Computed values

Calculations on PtCu5Au2 (No. 139) with DFT (r2SCAN) yield a reflectivity for light of wavelength 450 nm of 55 %, a reflectivity for light of wavelength 550 nm of 62 %, a reflectivity for light of wavelength 633 nm of 67 % and a reflectivity for light of wavelength 650 nm of 68 %.
With DFT (r2SCAN), we obtain for SrCo2Ga (No. 194) a reflectivity for light of wavelength 450 nm of 51 %, a reflectivity for light of wavelength 550 nm of 44 %, a reflectivity for light of wavelength 633 nm of 48 % and a reflectivity for light of wavelength 650 nm of 51 %.
With DFT (r2SCAN), we obtain for LaMg4Rh2 (No. 136) a reflectivity for light of wavelength 450 nm of 57 %, a reflectivity for light of wavelength 550 nm of 60 %, a reflectivity for light of wavelength 633 nm of 64 % and a reflectivity for light of wavelength 650 nm of 65 %.
Calculations on Sr3Sn2Ge2 (No. 71) with DFT (r2SCAN) yield a reflectivity for light of wavelength 450 nm of 46 %, a reflectivity for light of wavelength 550 nm of 36 %, a reflectivity for light of wavelength 633 nm of 32 % and a reflectivity for light of wavelength 650 nm of 31 %.
With DFT (r2SCAN), we obtain for Sc2Pd9Ag (No. 123) a reflectivity for light of wavelength 450 nm of 64 %, a reflectivity for light of wavelength 550 nm of 57 %, a reflectivity for light of wavelength 633 nm of 48 % and a reflectivity for light of wavelength 650 nm of 47 %.
With DFT (r2SCAN), we obtain for Sr3Ni7B2 (No. 166) a reflectivity for light of wavelength 450 nm of 45 %, a reflectivity for light of wavelength 550 nm of 52 %, a reflectivity for light of wavelength 633 nm of 55 % and a reflectivity for light of wavelength 650 nm of 56 %.
With r2SCAN+rVV10, we obtain for ordered YTe0.25Se0.75 (No. 194) a reflectivity for light of wavelength 450 nm of 19 %, a reflectivity for light of wavelength 550 nm of 57 %, a reflectivity for light of wavelength 633 nm of 73 % and a reflectivity for light of wavelength 650 nm of 75 %.
With DFT (r2SCAN), we obtain for LaRh2GaSi (No. 107) a reflectivity for light of wavelength 450 nm of 50 %, a reflectivity for light of wavelength 550 nm of 43 %, a reflectivity for light of wavelength 633 nm of 49 % and a reflectivity for light of wavelength 650 nm of 49 %.